Calculated properties

formula; symmetry; theory; result
RbDy(CO3)2; C2/c; r2SCAN; "CB effective mass me* at 4° from the a* direction 0.95 m0; b-axis electron effective mass 1.1 m0; electron mass 4° off the c-axis 2.3 m0"
C19H15O2P; P-1, #2; HSE06; computed band gap 3.33 eV